DFT-PBE run on SnCSi6 [P-42m] finished: K_0 = 90 GPa
PET-OMat-S (machine-learned potential) run on Ti3Cu3Ga2B [Amm2] finished: K_0 = 119 GPa
PET-OMAD-S+D3(BJ) (machine-learned potential) run on NaInTe2 [I4/mcm] finished: K_0 = 30 GPa
rVV10 run on C [Fd-3m] finished: K_0 = 423 GPa; vs experimental value: bulk modulus = 460 GPa (diamond)